DFT results

Crystal & Symmetry & Functional & Result \\
\hline
PSc$_4$Se$_3$ & Cmmm, no. 65 & r2SCAN & plasma frequency 3.52 eV; Fermi-surface rms average of v$_F$ 4.51 ×10⁵ m/s; figure of merit ρ$_{0λ}$ 19.1 ×10⁻¹⁶ Ω m²; ω$_p$,min 3.19 eV; maximum plasma frequency 3.68 eV; resistivity–mean free path product along the best axis 17.4 ×10⁻¹⁶ Ω m² \\
C$_4$H$_8$N$_{10}$O$_2$ & P$\bar{1}$, no. 2 & r²SCAN+rVV10 & electron DOS mass m$_{de}$ 5.8 mₑ; effective DOS N$_c$ (T = 300 K) 3.5e+20 cm^-3; gap to the next-higher conduction band 0.19 eV; hole eff. mass 49 mₑ; valence-band density-of-states effective mass 15 mₑ; effective density of states in the valence band at 300 K 1.5e+21 cm^-3 \\
In$_3$Mg$_3$Sn & P6$_3$/m, no. 176 & r2SCAN & DOS at E$_F$ with SOC 0.45 per eV per atom \\
AlPd$_{12}$Ti$_3$ & P4/mmm, no. 123 & r2SCAN & unscreened Drude plasma frequency ħω_p 2.30 eV; lowest of the three principal unscreened plasma energies 1.62 eV; energy of the lowest plasmon mode 21.04 eV; localized surface plasmon resonance quality factor −ε$_1$/ε$_2$ at 633 nm 0.04; total solar absorptance of an opaque surface 37 %; visible light transmittance of a 10 nm film 12 % \\
Ba2CaCu3F14 & C2/c & r2SCAN & average Bader charge of Ba 1.77 e; average Bader charge of Ca 1.71 e; average Bader charge of Cu 1.65 e; average Bader charge of F -0.73 e \\
LaY2Cu4Ga2 & C2/m & r2SCAN & Cu 3d electron count per atom (filled states) 9.7; band center ε_3d − E$_F$ of occupied Cu states -3.35 eV; Ga 4s electron count per atom (filled states) 1.2; band center ε_4s − E$_F$ of occupied Ga states -6.72 eV; Ga 4p electron count per atom (filled states) 2.8; band center ε_4p − E$_F$ of occupied Ga states -2.38 eV \\
RbGaZrBr6 & P-31c & r²SCAN+rVV10 & hole effective mass in the ab plane 8.2 mₑ; hole mass parallel to the c-axis 32 mₑ \\
AuLu$_2$ & Pnma, no. 62 & r2SCAN & cell volume per atom 24.2 A^3/atom \\